transition-state theory on ωB97M-V//r²SCAN+rVV10 gives the etch step (*O)SiF3 + Cl(g) → *O• + SiClF3(g) (Cl• breaking the last Si-O back bond, from the Si side; once the site has reacted with 1 HF) on am-SiO₂ with 4.1 F per nm² of surface (Si site, starting bonds (Å): F 1.56, F 1.56, F 1.57, O 1.60, cell 1.45 nm²) (remark: r2SCAN+rVV10 missed its lab check on barriers; one patch of a glass that a learned potential made; one site of one small amorphous model; semilocal DFT tends to lower or remove radicals' barriers; the products lie above the transition state; the surface is metastable, as it has a lower form) a log10 k (k in s⁻¹) at 25 °C, starting from the adsorbed state of -10.1 and a log10 k (k in s⁻¹) at 250 °C, starting from the adsorbed state of -0.7.